DFT (LDA) run on SrBi2O4 [R-3m], Sn substituting for Bi, 1 in 8 (remark: doubtful: it includes the strain energy of another functional's geometry) finished: substitutional energy = -0.10 eV
DFT-PBEsol run on defect chalcopyrite zinc selenogallate, Ag atom occupying a Zn lattice site, 1-in-5 replacement finished: substitutional energy = 1.85 eV
AM05 run on awaruite (Ni3Fe), Bi atom occupying a Ni lattice site, 1-in-24 replacement (remark: doubtful: it includes the strain energy of another functional's geometry) finished: substitutional energy = 2.15 eV
DFT-PBEsol run on TaRu3Al2 [P4/mmm], Zr substituting for Ta, 1 in 4 finished: substitutional energy = 0.17 eV